When SrLaC4 (space group C2/m) is calculated with r²SCAN, for the best-conducting or the mean polarisation, the lowest plasmon energy (best-conducting or mean polarization) is 2.14 eV.